{"formula": "ZrOS (zirconium oxysulfide)", "sg": "P213, #198", "case": "interstitial O (O(i))", "xc": "r²SCAN with HSE06 band edges", "zero-phonon line for hole capture in charge state -2 [eV]": 2.35, "Franck–Condon relaxation energy on hole trapping by the -2 charge state [eV]": 1.24, "emission peak energy for radiative hole capture in charge state -2 [eV]": 1.10, "FWHM at 300 K of the luminescence from hole capture by a centre of charge -2 [eV]": 0.64}
{"formula": "α-Si3N4", "sg": "P31c", "case": "N vacancy, site 2a at 0 0 0.29", "xc": "DD-RSH-CAM", "zero-phonon line for hole capture in charge state -1 [eV]": 3.91, "Franck–Condon relaxation energy on hole trapping by the -1 charge state [eV]": 1.07, "⟨ħω⟩ (h⁺ capture, initial q = -1) [meV]": 80, "lower bound on the Huang–Rhys factor S for hole capture in charge state -1": 13.4, "crossing-point barrier for nonradiative multiphonon hole capture by the center in charge state -1 [eV]": 1.88, "emission peak energy for radiative hole capture in charge state -1 [eV]": 2.84}
{"formula": "calcium tin fluoride CaSnF6", "sg": "R-3, #148", "case": "Sn antisite on the Ca site (SnCa)", "xc": "r²SCAN with HSE06 band edges", "remark": "further charges may be stable", "zero-phonon line for hole capture in charge state 0 [eV]": 4.23, "Franck–Condon relaxation energy on hole trapping by the 0 charge state [eV]": 1.89, "⟨ħω⟩ (h⁺ capture, initial q = 0) [meV]": 50, "lower bound on the Huang–Rhys factor S for hole capture in charge state 0": 38.1, "crossing-point barrier for nonradiative multiphonon hole capture by the center in charge state 0 [eV]": 0.72, "emission peak energy for radiative hole capture in charge state 0 [eV]": 2.34}
{"formula": "zinc-blende GeSi", "sg": "F-43m", "case": "Au on Ge's site", "xc": "r²SCAN with HSE06 band edges", "remark": "further charges may be stable", "zero-phonon energy for electron capture at a centre of charge 0 [eV]": 0.58, "relaxation energy E_rel (electron capture, initial charge 0) [eV]": 0.19, "mean phonon energy Eph for capture of an electron by the 0 charge state [meV]": 33, "S (Huang–Rhys, lower bound) for e⁻ capture at q = 0": 5.8, "classical ΔEb for nonradiative electron capture at charge 0 [eV]": 0.20, "peak emission energy Eem for electron capture at charge 0 (if radiative) [eV]": 0.39}